Computed values

Calculations on Zr on La's site in SrLaInO4 (Pca21) with HSE yield a transition level above valence band (+1/-1) of 3.99 eV and a transition level below conduction band (+1/-1) of 0.32 eV.